DFT results

Calculations on the gas-phase dissociation HfF4(PMe3)⁻ → HfF3(PMe3) + F⁻ with ωB97M-V//ωB97X-D3(BJ) (remark: not checked against measurements; the ion is at best metastable; a dipole-bound anion wouldn't show in this basis) yield a dissociation energy D_0 of 3.44 eV.

Calculations on SiHBr₃(ads) → SiBr₃(ads) + H(ads) on Si-terminated C54-phase TiSi₂(111) with RPBE//rev-vdW-DF2 (remark: not checked against measurements) yield a ΔEr (each adsorbed species calculated separately) of -0.46 eV.